Crystal & Space group & System & Functional & Remark & Result \\
\hline
Ti$_2$Si & P$\bar{6}$2m & - & PBEsol & - & cell volume per atom 15.3 Å3/atom \\
NaCu$_2$H$_2$Se$_2$O$_{10}$ & C2/m & neutral vacancy on the Cu sublattice, 34 atoms/cell & PBEsol+U & - & total spin magnetic moment of the cell 1 Bohr magnetons; maximum atom-resolved spin moment 0.392 Bohr magnetons \\
TiPtNiZn (100) surface & I$\bar{4}$m2 & 3.8 Å thin film & r2SCAN & doubtful & work function Φ 4.53 eV \\
ZrZnGa$_2$ & P4/mmm & - & r2SCAN-L & - & N(E) within ~0.4 eV of E$_F$ 0.260 states/eV per atom \\
Mo2C & I4/mcm & - & r2SCAN & - & N(E) within ~0.4 eV of E$_F$ 0.573 states/eV per atom \\
Sc$_6$MoAs$_2$ (10$\bar{1}$0) surface & P$\bar{6}$2m & 6.3 Å thin film & r2SCAN+SOC & - & N(E) within ~0.2 eV of E$_F$ 0.703 states/eV per atom \\
La8As5S3 & R-3m & - & HSE06 & - & K$_0$ 75 GPa \\
Ga$_2$AlBN$_4$ & P$\bar{4}$2m & neutral vacancy on the N sublattice, 32 atoms/cell & HSE06 & - & displacement d$_{max}$ of the most displaced host atom 0.254 Å \\